the gas-phase ligand exchange HfI4 + TiCl4 → HfClI3 + TiCl3I by ωB97X-D3(BJ) => Hf-I distance (reacting bond in the first reactant) 2.64 Å, Hf-I Mayer bond order (reacting bond in the first reactant) 1.26, Hirshfeld charge on the Hf in the first reactant 0.39 e, Ti-Cl distance (reacting bond in the second reactant) 2.16 Å, Ti-Cl Mayer bond order (reacting bond in the second reactant) 1.20, Hirshfeld charge on the Ti in the second reactant 0.42 e